Within r²SCAN, Sc3Cu4Si4 (Immm) is found to have a mean atomic volume of 14.9 Å^3/atom.
The (0001) face of ScMo₂CN₂ (No. 194) was studied in RPBE, where its carbon adsorption energy calculated with the RPBE functional equals 3.64 eV.
Within VASP (PBEsol), Zn-doped CuGaSe₂ (10^15 cm⁻³) grown at 950 °C with an anion share of 1 and a Cu share of 0.9 is found to have an EA − EV of 0.0408 eV and a supersaturation (μ − μ_sat) of -1.71 eV.
CuPN₂ (No. 122) was studied in HSE, where its magnetic moment equals 0.00 μ_B/atom.
Within r²SCAN, Ir₄In₃GaB₂ (No. 5) is found to have a magnetic moment of 0.00 μ_B/atom.
CsScRh5As2 (P4/mmm) was studied in GGA-PBE, where its magnetic moment equals 0.00 μ_B/atom.
La₅Tl₃ (No. 193) was studied in GGA-PBE, where its ΔHf equals -0.31 eV atom⁻¹.
Within our DFT code (LDA), ZrN/HfO₂(1.8 nm)/SiO₂(0.7 nm) (cap plane: 1 Zr, O plane: 3 N, contact plane: 4 Ti, 2nd plane: 2 C) is found to have a gate threshold voltage of -0.0685 V, a Φm,eff of 4.14 eV and a work of separation (WoS) of 8.74 J m⁻².
The (311) surface of Ba2ScSbO6 (Fm-3m) was studied in r²SCAN, where its surface energy equals 1.46 J m⁻².
Within r²SCAN, Np₂CoSb₃ (No. 99) is found to have a ΔHf of -0.61 eV atom⁻¹.
Within our DFT code (r2SCAN), a crystal of germanium grown at 900 °C with gallium impurities at a density of 10^20.36 cm⁻³ is found to have a log₁₀ of the hole density in cm⁻³ of 20.36 and an EA − EV of 0.00847 eV.
Within r²SCAN, Ru₂ZnSi₂ (No. 139) is found to have a ΔHf of -0.55 eV atom⁻¹.